Ba6TeS5 (C2/m, #12)
functional: r2SCAN+rVV10 and r2SCAN
Fröhlich coupling constant α for holes: 2.96
h⁺ polaron binding energy: 87 meV
m* (hole polaron): 1.5 mₑ
average longitudinal optical (LO) phonon energy: 28 meV

TiNbSbO6 (P-1)
functional: DFT (r2SCAN)
Fröhlich coupling constant α for holes: 2.62
h⁺ polaron binding energy: 217 meV
average longitudinal optical (LO) phonon energy: 79 meV